DFT results

Within r²SCAN+rVV10, hexagonal ThTe (thorium monotelluride) [No. 194] is found to have a magnetic moment of 0.00 μ_B/atom.

Within r2SCAN, trigonal Ho5Mg3P5S2 [No. 156] is found to have a mass density of 5.73 g cm⁻³, an energy relative to competing phases of 74 meV atom⁻¹ and a DOS at the Fermi level of 0.19 per eV per atom.